Calculated properties

[r2SCAN meta-GGA] wurtzite GaN, H interstitial complexed with substitutional Sc on the Ga site, charge +1, Cs symmetry, local vibrational mode: the 5th highest of 5, mostly of atoms other than the defect's H, in a phonon gap (remark: its lab check passed, but had no case like this): isotope shift of the harmonic wavenumber (¹⁵N in place of ¹⁴N at an N 1.02 Å from the defect's H) = -12.1 cm-1
[r2SCAN meta-GGA] monoclinic ZrO2 (P2_1/c, monoclinic), H interstitial complexed with substitutional La on the Zr site, charge 0, C1 symmetry, local vibrational mode: the 2nd highest of 2, a bend or wag of H across its bond to O (remark: the structure may be metastable in r2SCAN): isotope shift of the harmonic wavenumber (¹⁸O in place of ¹⁶O at an O 0.98 Å from the defect's H) = -1.2 cm-1
[r2SCAN meta-GGA] h-BN, H interstitial complexed with a missing B atom, at the measured lattice, charge -1, C2v symmetry, local vibrational mode: the only one, mainly a stretch of N-H: isotope shift of the harmonic wavenumber (D in place of the defect's H) = -868.7 cm-1, harmonic H/D wavenumber ratio (D in place of the defect's H) = 1.364, isotope shift of the harmonic wavenumber (¹⁵N in place of ¹⁴N at an N 1.02 Å from the defect's H) = -7.4 cm-1
[r2SCAN meta-GGA] sapphire (Al2O3), substitutional Cl on the O site complexed with substitutional C on the Al site, charge +2, C1 symmetry, local vibrational mode: the 2nd highest of 3 (remark: its lab check passed, but had no case like this): isotope shift of the harmonic wavenumber (¹³C in place of ¹²C at the defect's C) = -41.5 cm-1
[r2SCAN meta-GGA] MgO (Fm-3m, cubic), substitutional Na on the Mg site complexed with substitutional B on the Mg site, charge 0, Cs symmetry, local vibrational mode: the 2nd highest of 4 (remark: its lab check passed, but had no case like this): isotope shift of the harmonic wavenumber (¹⁰B in place of ¹¹B at the defect's B) = 39.2 cm-1
[r2SCAN meta-GGA] diamond cubic Si, N interstitial complexed with the C interstitial, charge -1, Cs symmetry, local vibrational mode: the 5th highest of 6, mostly of atoms other than the defect's N and C: isotope shift of the harmonic wavenumber (¹⁵N in place of ¹⁴N at the defect's N) = -0.7 cm-1
[r2SCAN meta-GGA] 4H-SiC, C interstitial complexed with C on the Si site, 4H polytype, charge +2, Cs symmetry, local vibrational mode: the 3rd highest of 5: isotope shift of the harmonic wavenumber (¹³C in place of ¹²C at both of the defect's C) = -24.5 cm-1
[r2SCAN meta-GGA] bixbyite In2O3, substitutional Mo on the In site complexed with substitutional C on the O site, charge +1, C1 symmetry, local vibrational mode: the only one, mainly a stretch of Mo-C (remark: its lab check passed, but had no case like this): isotope shift of the harmonic wavenumber (¹³C in place of ¹²C at the defect's C) = -34.8 cm-1